DFT results

Crystal, Space group, System, Method, Remark, Result
Mn2AlO6 (manganese aluminum oxide), -, "(10-10)-oriented film, thickness: approx. 8 Å, indexing: ordered cell, substitution: Fe for outermost Mn", DFT (PBEsol), -, mean density of states in a window of roughly ±0.2 eV centred on E_F 0.466 states/eV per atom; degree of spin polarisation around E_F 70.13 %; largest single-site spin moment (m_max) 2.208 Bohr magnetons
TaSn intermetallic, #198, "(001) face, film 13.5 angstroms in thickness", HSE06 hybrid DFT, -, mean density of states in a window of roughly ±0.2 eV centred on E_F 0.349 states/eV per atom
Fe2Co3 intermetallic, #166, "(0001) face, film 12.1 angstroms in thickness", DFT (PBEsol), -, mean density of states in a window of roughly ±0.2 eV centred on E_F 0.870 states/eV per atom; degree of spin polarisation around E_F -67.70 %; largest single-site spin moment (m_max) 2.655 Bohr magnetons; orbital magnetic moment of the most magnetic element 0.050 Bohr magnetons
Hf2MnRh intermetallic, #123, "(110) face, film 4.5 angstroms in thickness", PBEsol+SOC, -, mean density of states in a window of roughly ±0.2 eV centred on E_F 1.038 states/eV per atom; largest single-site spin moment (m_max) 2.085 Bohr magnetons; maximum on-site orbital magnetic moment (absolute value) 0.016 Bohr magnetons
HfZr2 intermetallic, #191, -, LDA (VWN), -, mean density of states in a window of roughly ±0.2 eV centred on E_F 0.829 states/eV per atom; ⟨v_F⟩ 3.556 10⁵ m/s
IrPdGe2 (iridium palladium germanide), #31, "(100) face, film 5.4 angstroms in thickness", DFT (PBEsol), -, mean density of states in a window of roughly ±0.2 eV centred on E_F 0.421 states/eV per atom
NbCrTe5 (niobium chromium telluride), #11, "(010) face, film 9.3 angstroms in thickness", DFT (PBEsol), -, mean density of states in a window of roughly ±0.2 eV centred on E_F 0.508 states/eV per atom; degree of spin polarisation around E_F 37.43 %; largest single-site spin moment (m_max) 3.027 Bohr magnetons
Co3Zn2Ge2 (cobalt zinc germanide), #166, -, HSE06 hybrid DFT, -, mean density of states in a window of roughly ±0.2 eV centred on E_F 0.392 states/eV per atom
HfTaSi (hafnium tantalum silicide), -, "(100)-oriented film, thickness: approx. 11 Å, indexing: ordered cell, substitution: Mo for outermost Ta", r2SCAN meta-GGA, -, mean density of states in a window of roughly ±0.2 eV centred on E_F 0.603 states/eV per atom
V2Ni3, Cmcm, "(100) surface, 19.0 Å film", r2SCAN meta-GGA, -, mean density of states in a window of roughly ±0.2 eV centred on E_F 0.797 states/eV per atom; degree of spin polarisation around E_F 6.53 %; largest single-site spin moment (m_max) 1.110 Bohr magnetons
RuB (ruthenium boride), -, "(10-10)-oriented film, thickness t ≈ 12 Å", r2SCAN meta-GGA, -, mean density of states in a window of roughly ±0.2 eV centred on E_F 0.361 states/eV per atom
ZrAuZn2, Fm-3m, "(110) surface, 9.0 Å film", optB88-vdW, doubtful, mean density of states in a window of roughly ±0.2 eV centred on E_F 0.468 states/eV per atom
Co3Ga intermetallic, -, "(100)-oriented film, thickness t ≈ 7 Å", v2-sregTM, -, mean density of states in a window of roughly ±0.2 eV centred on E_F 0.879 states/eV per atom; degree of spin polarisation around E_F -56.29 %; largest single-site spin moment (m_max) 1.737 Bohr magnetons
ordered ZrSe0.5Te1.5, #164, "nanosheet, 3-layer", rVV10, -, mean density of states in a window of roughly ±0.2 eV centred on E_F 0.213 states/eV per atom
Ti2RuNiGe2 (titanium ruthenium nickel germanide), #31, "(100) face, film 3.8 angstroms in thickness", HSE06 hybrid DFT, -, mean density of states in a window of roughly ±0.2 eV centred on E_F 0.416 states/eV per atom
Ca3InO (calcium indium oxide), #194, "(11-20) face, film 13.7 angstroms in thickness", DFT-LDA, -, mean density of states in a window of roughly ±0.2 eV centred on E_F 0.661 states/eV per atom
Hf2CuZn6 intermetallic, #164, -, HSE06 hybrid DFT, -, mean density of states in a window of roughly ±0.2 eV centred on E_F 0.471 states/eV per atom
TiNb2Mo3 intermetallic, #38, "(010) face, film 11.4 angstroms in thickness", r2SCAN+SOC, -, mean density of states in a window of roughly ±0.2 eV centred on E_F 1.044 states/eV per atom
RhPdZnAl intermetallic, #99, "(110) face, film 4.3 angstroms in thickness", r2SCAN meta-GGA, -, mean density of states in a window of roughly ±0.2 eV centred on E_F 0.371 states/eV per atom
AgCu4Al2 intermetallic, #139, "(100) face, film 7.5 angstroms in thickness", vdW-DF2, -, mean density of states in a window of roughly ±0.2 eV centred on E_F 0.284 states/eV per atom
Y2Zr2N3, C2/m, -, DFT (PBEsol), -, mean density of states in a window of roughly ±0.2 eV centred on E_F 0.365 states/eV per atom
RhCo2NiAl4, R-3m, "(10-10) surface, 3.5 Å film", r2SCAN meta-GGA, -, mean density of states in a window of roughly ±0.2 eV centred on E_F 0.474 states/eV per atom; degree of spin polarisation around E_F -6.00 %; largest single-site spin moment (m_max) 1.320 Bohr magnetons
Ba4Sr4Ca5, I4/m, "(100) surface, 14.8 Å film", vdW-DF2, -, mean density of states in a window of roughly ±0.2 eV centred on E_F 1.488 states/eV per atom
SrRhCoSi2 (strontium rhodium cobalt silicide), #119, -, HSE06 hybrid DFT, -, mean density of states in a window of roughly ±0.2 eV centred on E_F 0.215 states/eV per atom
ScZrN2 (scandium zirconium nitride), #166, "(11-20) face, film 6.4 angstroms in thickness", HSE06 hybrid DFT, -, mean density of states in a window of roughly ±0.2 eV centred on E_F 0.412 states/eV per atom
MnNi2Zn intermetallic, #139, "(100) face, film 5.6 angstroms in thickness", r2SCAN meta-GGA, -, mean density of states in a window of roughly ±0.2 eV centred on E_F 0.428 states/eV per atom; degree of spin polarisation around E_F -26.00 %; largest single-site spin moment (m_max) 4.053 Bohr magnetons
SrAu2AgGe, Imm2, "(100) surface, 8.8 Å film", r2SCAN+D3(BJ)-ATM, -, mean density of states in a window of roughly ±0.2 eV centred on E_F 0.374 states/eV per atom
TaNb4Mn5, P4/mmm, "(101) surface, 11.9 Å film", WC, -, mean density of states in a window of roughly ±0.2 eV centred on E_F 0.791 states/eV per atom
In2Te, -, "(110) film, about 12 Å thick, with Tl for the outermost In", rMS-RPBEl, -, mean density of states in a window of roughly ±0.2 eV centred on E_F 0.351 states/eV per atom
Co3PtNi2, -, "(100) film, about 11 Å thick (on the ordered crystal's own axes), with Pd for the outermost Ni", r2SCAN meta-GGA, -, mean density of states in a window of roughly ±0.2 eV centred on E_F 0.917 states/eV per atom; degree of spin polarisation around E_F -67.84 %; largest single-site spin moment (m_max) 2.070 Bohr magnetons
Ca4PtAu intermetallic, -, "(101)-oriented film, film thickness ~12 Å, {111}-oriented with respect to the parent cubic axes, Mg in place of the outermost Ca", HSEsol+SOC, -, mean density of states in a window of roughly ±0.2 eV centred on E_F 0.330 states/eV per atom
Ni5Si, -, "(010) film, about 11 Å thick, with Co for the outermost Ni", r2SCAN meta-GGA, -, mean density of states in a window of roughly ±0.2 eV centred on E_F 0.751 states/eV per atom; degree of spin polarisation around E_F -50.69 %; largest single-site spin moment (m_max) 1.852 Bohr magnetons